{"formula": "Mn2NiPd", "sg": "#123", "xc": "GGA-PBEsol", "remark": "doubtful", "unit-cell edge length c [Å]": 3.285}
{"formula": "Zr2In", "sg": "C2/m", "xc": "GGA-PBEsol", "remark": "without LO-TO splitting", "highest-frequency Γ mode without LO–TO splitting [cm^-1]": 200}
{"formula": "FeIr2", "sg": "#164", "case": "(11-20) surface, 4.0 Å film", "xc": "HSE06 hybrid DFT", "density of electronic states g(E) within roughly 0.2 eV on either side of the Fermi level [states/eV per atom]": 0.377, "spin polarisation in the vicinity of the Fermi level [%]": -8.67, "highest spin moment of any atom [Bohr magnetons]": 3.570}
{"formula": "Sr2CaZn9", "sg": "#12", "case": "(100) surface, 4.5 Å film", "xc": "SevenNet-l3i5 (machine-learned potential)", "E_surf [J m⁻²]": 0.40}
{"formula": "Hf4PtPd", "sg": "#123", "case": "Al_Pt defect, 1 in 4", "xc": "mTASK", "density of electronic states g(E) within roughly 0.4 eV on either side of the Fermi level [states/eV per atom]": 0.516}
{"formula": "ZrTaW14", "sg": "#65", "xc": "WC", "density of electronic states g(E) within roughly 0.4 eV on either side of the Fermi level [states/eV per atom]": 0.420}
{"formula": "CdGa2GeO6", "sg": "#15", "case": "(001) surface, 5.2 Å film", "xc": "HSE06 hybrid DFT", "calculated lowest direct band-gap energy E_dir [eV]": 3.431}
{"formula": "Rb2NaInI4", "sg": "#10", "case": "Zn_In defect, 1 in 4", "xc": "r2SCAN+D4", "net μ_spin per cell [Bohr magnetons]": 1, "highest spin moment of any atom [Bohr magnetons]": 0.553}
{"formula": "Ba2AlTe4", "sg": "P21/m", "case": "neutral Ba vacancy (9-fold site), 28-atom cell", "xc": "r2SCAN meta-GGA", "mean radial shift ⟨Δr⟩ of the defect's first neighbours (negative if inward) [Å]": 0.065, "maximum host-atom displacement [Å]": 0.936}
{"formula": "Pt3Ag5", "sg": "#166", "case": "Cu_Ag defect (site 1 of 3), 1 in 20", "xc": "HSE12s", "density of electronic states g(E) within roughly 0.4 eV on either side of the Fermi level [states/eV per atom]": 0.290}
{"formula": "Sc3PdAl3Si2", "sg": "P-62m", "case": "(10-10) surface, 22.8 Å film", "xc": "MS0", "density of electronic states g(E) within roughly 0.2 eV on either side of the Fermi level [states/eV per atom]": 0.333}
{"formula": "PtTiNb2S8", "sg": "P3m1", "case": "Hf substituting for Nb (site 2 of 2), 1 in 8", "xc": "vdW-DF", "remark": "doubtful: it includes the strain energy of another functional's geometry", "substitutional energy [eV]": -1.55}
{"formula": "InGaAl2O6", "sg": "#15", "case": "(001) surface, 10.4 Å film", "xc": "HSE06 hybrid DFT", "calculated lowest direct band-gap energy E_dir [eV]": 3.348}
{"formula": "TiRu2Ni3Al4", "case": "(110) film, about 8 Å thick, with Ag for the outermost Al", "xc": "GGA-PBEsol", "density of electronic states g(E) within roughly 0.2 eV on either side of the Fermi level [states/eV per atom]": 0.681}
{"formula": "Ru3Ni", "sg": "#187", "case": "(11-20) surface, 8.0 Å film", "xc": "GGA-PBEsol", "E_surf [J m⁻²]": 3.44}
{"formula": "NaAcPb2S4", "sg": "#139", "case": "(100) surface, 11.8 Å film", "xc": "GGA-PBEsol", "CBM depth below vacuum [eV]": 2.83}